DFT results

compound & space group & case & measured & functional & remark & computed band gap [eV] \\
\hline
TiRhCuAl & F-43m & - & - & HSE06 & - & 0.00 \\
Cd$_{3}$STe$_{2}$ & Cmc2$_{1}$, no. 36 & at the lattice parameters of Hg$_{3}$STe$_{2}$ & - & HSE06 & - & 1.65 \\
B5P3Sb2 & R3m & - & - & HSE06 & - & 0.70 \\
TiCaN$_{2}$ & P4/nmm, no. 129 & at the lattice parameters of CaHfN$_{2}$ & - & mBJ & - & 1.69 \\
Bi3S3O2 & I4/mmm & +1.6% biaxial strain in the (001) plane & - & r2SCAN+D3(BJ) & - & 0.52 \\
GaNaFr$_{2}$Cl$_{5}$F & I4mm, no. 107 & [110]–[001] shear strain: +1.8% & - & HSE06 & - & 4.46 \\
VAu$_{3}$Se$_{4}$ & P$\bar{4}$3m, no. 215 & - & - & TASK & - & 0.81 \\
V3Se2 & I4/mmm & on the lattice of V3S2 & - & HSE06 & - & 0.00 \\
NiSrCl$_{6}$ & R$\bar{3}$m, no. 166 & - & - & HSE06 & doubtful: it relaxed to a cell whose proportions differ from the given one's by over 8% & 1.66 \\
Ga$_{2}$Sc$_{3}$N$_{5}$ & R$\bar{3}$m, no. 166 & at the lattice parameters of Sc$_{3}$In$_{2}$N$_{5}$ & - & optB88-vdW & - & 1.03 \\
Pt$_{2}$SSe$_{3}$ & P$\bar{3}$m1, no. 164 & - & - & rVV10 & - & 0.00 \\
ZnMgGeS$_{4}$ & I$\bar{4}$, no. 82 & uniaxial strain ∥ [110]: -1.2% & - & DD-r2SCANH & - & 4.15 \\
Rb2TeCl4I2 & I4/m & - & - & LDA & - & 1.92 \\
RaS$_{2}$ & C2/c, no. 15 & +1.6% (001) biaxial strain & - & PBEsol & - & 1.63 \\
AlAgSeTe & Cc, no. 9 & - & - & DD-r2SCANH & - & 2.48 \\
AgIrLa$_{2}$ & P2$_{1}$/m, no. 11 & - & - & HISS & - & 0.00 \\
lead monotelluride (PbTe) & P6$_{3}$/mmc, no. 194 & +1.6% strain along the [11$\bar{2}$0] axis, no transverse cell relaxation & unstrained PbTe (cubic, Fm-3m): band gap = 0.29 eV (300 K) & PBEsol0 & - & 0.91 \\
Rb3LuBrCl5 & P1 & - & - & HISS & - & 6.59 \\
Mg$_{4}$TeS$_{3}$ & Cm, no. 8 & - & - & RS-DDH & - & 3.42 \\
AlSbF$_{6}$ & C2/m, no. 12 & - & - & r2SCAN50 & - & 8.94 \\
Rb$_{2}$SBr$_{4}$I$_{2}$ & C2/m, no. 12 & - & - & r²SCAN & - & 1.03 \\
Zn$_{2}$Mg$_{3}$O$_{5}$ & R$\bar{3}$m, no. 166 & at 2 GPa & - & GW (G₀W₀@r2SCAN) & - & 5.40 \\
Al$_{2}$In$_{2}$AsBi$_{3}$ & Pmm2, no. 25 & - & - & LDA & - & 0.00 \\
GaAg$_{3}$P$_{2}$O$_{8}$ & C2/m, no. 12 & at the lattice parameters of Na$_{3}$GaP$_{2}$O$_{8}$ & - & HSE06 & - & 3.27 \\